DFT results

PBEsol on HSE06 geometries gives the Mn–As complex (Mn_Ga–As_N) in hexagonal GaN (charge +2, spin 1, about C3v symmetry, nucleus: N with 1 Mn at 1.81 Å and 3 Ga at 2.01 to 2.03 Å, 1.81 Å from the atom with the most spin, mean of 3 alike) an isotropic part of the nitrogen-14 hyperfine tensor of -1.85 MHz, a nitrogen-14 anisotropic hyperfine parameter (A∥ − a)/2 of -1.15 MHz, a ¹⁴N quadrupole coupling constant e²qQ/h of 0.26 MHz and a net unpaired spin inside the atomic Voronoi polyhedron of 0.004 electrons.

DD-PBE0 on HSE06 geometries predicts that the Hf–Ge complex (Hf_Al–Ge_Al) in w-AlN (charge +1, spin 1/2, about C1 symmetry, nucleus: N with 3 Al at 1.89 to 1.91 Å and 1 Ge at 1.92 Å, 1.92 Å from the atom with the most spin) (remark: this charge is never the stable one) has an isotropic part of the nitrogen-14 hyperfine tensor of 37.7 MHz, a nitrogen-14 anisotropic hyperfine parameter (A∥ − a)/2 of 3.45 MHz, a ¹⁴N quadrupole coupling constant e²qQ/h of 1.76 MHz and a net unpaired spin inside the atomic Voronoi polyhedron of 0.083 electrons.

DD-PBE0 on HSE06 geometries gives the Si–N complex (Si_Hf–N_O) in zircon-type HfSiO₄ (charge -2, spin 1/2, about C1 symmetry, nucleus: N with 2 Si at 1.65 to 1.68 Å and 1 Hf at 2.15 Å, part of the defect, 1.68 Å from the atom with the most spin) an isotropic part of the nitrogen-14 hyperfine tensor of 23.9 MHz, a nitrogen-14 anisotropic hyperfine parameter (A∥ − a)/2 of 3.54 MHz and a net unpaired spin inside the atomic Voronoi polyhedron of 0.064 electrons.

DD-PBE0 on HSE06 geometries predicts that the Al–Al complex (Al_Si–Al_Si) in sinoite (Si₂N₂O) (charge +1, spin 3/2, about C1 symmetry, nucleus: N with 2 Si at 1.77 Å and 1 Al at 1.90 Å, 2.88 Å from the atom with the most spin) has an isotropic part of the nitrogen-14 hyperfine tensor of 8.86 MHz, a nitrogen-14 anisotropic hyperfine parameter (A∥ − a)/2 of 12.8 MHz, a ¹⁴N quadrupole coupling constant e²qQ/h of 4.97 MHz and a net unpaired spin inside the atomic Voronoi polyhedron of 0.820 electrons.

r²SCAN on HSE06 geometries predicts that C on N's site next to C on N's site in BN (space group F-43m) (charge +1, spin 1/2, about C2v symmetry, nucleus: N with 4 B at 1.54 to 1.57 Å, 2.43 Å from the atom with the most spin, mean of 2 alike) (remark: in a test radical the isotropic part was over 25% off the all-electron value) has an isotropic part of the nitrogen-14 hyperfine tensor of 10.3 MHz and a nitrogen-14 anisotropic hyperfine parameter (A∥ − a)/2 of 4.01 MHz.

DD-PBE0 on HSE06 geometries gives substitutional Hg on the Si site in β-Si₃N₄ (space group P6₃/m, No. 176) (charge -1, spin 1/2, about Cs symmetry, nucleus: N with 2 Si at 1.66 Å and 1 Hg at 2.07 Å, 3.19 Å from the atom with the most spin) an isotropic part of the nitrogen-14 hyperfine tensor of 13.8 MHz, a nitrogen-14 anisotropic hyperfine parameter (A∥ − a)/2 of 5.18 MHz, a ¹⁴N quadrupole coupling constant e²qQ/h of -2.20 MHz and a net unpaired spin inside the atomic Voronoi polyhedron of 0.098 electrons.

r²SCAN on HSE06 geometries predicts that the Na–N complex (Naᵢ–N_O) in alpha-quartz SiO₂ (space group P3₂21, No. 154) (charge -1, spin 1/2, about C1 symmetry, nucleus: N with 2 Si at 1.62 to 1.63 Å and 1 Na at 2.28 Å, part of the defect, 4.49 Å from the atom with the most spin) (remark: this charge is never the stable one; in a test radical the isotropic part was over 25% off the all-electron value) has an isotropic part of the nitrogen-14 hyperfine tensor of 1.06 MHz and a nitrogen-14 anisotropic hyperfine parameter (A∥ − a)/2 of 0.23 MHz.

r²SCAN on HSE06 geometries predicts that Ag on Zn's site next to N on O's site in wurtzite ZnO (space group P63mc) (charge -1, spin 1/2, about C3v symmetry, nucleus: N with 3 Zn at 1.92 Å and 1 Ag at 2.14 Å, part of the defect and with the most spin) (remark: in a test radical the isotropic part was over 25% off the all-electron value) has an isotropic part of the nitrogen-14 hyperfine tensor of 38.8 MHz and a nitrogen-14 anisotropic hyperfine parameter (A∥ − a)/2 of 25.6 MHz.

r²SCAN on HSE06 geometries gives the Sc–N complex (Sc_Zr–N_O) in monoclinic ZrO₂ (space group P2₁/c, No. 14) (charge +1, spin 1/2, on the O site with 3 Zr at a mean 2.09 Å, about C1 symmetry, nucleus: N with 1 O at 1.38 Å, 1 Sc at 2.13 Å and 1 Zr at 2.25 Å, part of the defect and with the most spin) (remark: in a test radical the isotropic part was over 25% off the all-electron value) an isotropic part of the nitrogen-14 hyperfine tensor of 56.9 MHz and a nitrogen-14 anisotropic hyperfine parameter (A∥ − a)/2 of 40.3 MHz.